Calculated properties

AlTi2V2N3 (space group P6_3/mmc), (10-11)-oriented surface by DFT-r2SCAN → surface energy 2.00 J/m²
CaNi5Si2 (space group Immm), (011) surface, no spin by DFT-r2SCAN → surface energy 1.78 J/m²
Zn3BeSe4 (space group P-43m) by Boltzmann equation in r²SCAN → share of the lattice thermal conductivity that is tunnelling between modes at 300 K by the Boltzmann equation in r2SCAN 0.94 %, ratio of the best direction's lattice thermal conductivity to the worst's at 300 K by the Boltzmann equation in r2SCAN 1.00, lattice thermal conductivity in r2SCAN at 300 K in the worst direction 16.0 W/(m K), mean width of the phonons, as a share of their frequency, at 300 K by the Boltzmann equation in r2SCAN 0.65 %, mean lattice thermal conductivity at 300 K by the Boltzmann equation in r2SCAN 15.97 W/(m K)
BaZnO2 (space group P3_121) by phonons at Γ and the response to a field (r²SCAN) → static permittivity, as AMSET was given it 13.6, polar phonon's effective energy 49 meV
spinel MgMn2O4 (space group I4_1/amd) by r²SCAN with the gap of HSE06, with independent particles → film's extinction coefficient k at 248 nm 0.32, film's refractive index n at 248 nm 2.39
calcite-type GaBO3 by Boltzmann equation in r²SCAN → share of the lattice thermal conductivity that is tunnelling between modes at 300 K by the Boltzmann equation in r2SCAN 2.10 %, ratio of the best direction's lattice thermal conductivity to the worst's at 300 K by the Boltzmann equation in r2SCAN 1.03, lattice thermal conductivity in r2SCAN at 300 K in the worst direction 16.91 W/(m K), mean width of the phonons, as a share of their frequency, at 300 K by the Boltzmann equation in r2SCAN 1.09 %, mean lattice thermal conductivity at 300 K by the Boltzmann equation in r2SCAN 17.10 W/(m K)
BaZn2Sb2 (space group Pnma), (1 0 1)-oriented surface by DFT-PBEsol → work function 3.39 eV
Pd2In (space group Pnma), (2 1 0)-oriented surface by DFT-r2SCAN → work function 4.56 eV